Calculated properties

Ga2O3 [C2/m], gallium-vacancy-assisted migration of gallium-site beryllium, β-phase, q=-4 by DFT-HSE06 (remark: The guest and the vacancy have formal charges of one sign, so they may repel, and be kept together only by the definition) => migration barrier (along [0 0 1]) 1.72 eV, top of the highest hop in which the guest moves 1.66 eV
Ca2Co12P7(0001) slab [P-6], CaCo6P3 termination above CaCo6P4 and, on the other side, CaCo6P4 termination above CaCo6P3 by DFT-r2SCAN => mean surface energy 1.99 J/m², mean tensile surface stress averaged over directions 1.6 N/m
Ga8BiAs7(100) slab [F-43m], half a plane of Ga termination above 4 As, 4 Ga and BiAs3, from the bulk band edges by DFT-r2SCAN => electron affinity 4.36 eV
Rh2FeSn [I4/mmm], (112) surface, ending in Rh2FeSn over Rh2FeSn by DFT-r2SCAN => moment within spheres of topmost atoms (Rh) 0.47 μB, moment within spheres of topmost atoms (Fe) 3.45 μB